First-principles data

Formula & Space group & Method & Result \\
\hline
inverse perovskite Sr$_{3}$GeO & Pnma, orthorhombic & TASK & calculated difference between the minimum direct gap and the fundamental gap with the TASK functional 0.00 eV \\
Y$_{6}$IrO$_{12}$ & R$\bar{3}$, rhombohedral & r2SCAN & Λ at κ$_{cum}$/κ$_{L}$ = 0.5 (r2SCAN phonon BTE, 300 K) 45.8 nm; proportion of heat-carrying phonon scattering due to four-phonon interactions in an r2SCAN BTE calculation at 300 K 7.9 %; proportion of κ$_{lat}$ remaining with grain-boundary scattering in 50 nm grains at 300 K (r²SCAN meta-GGA) 55.1 % \\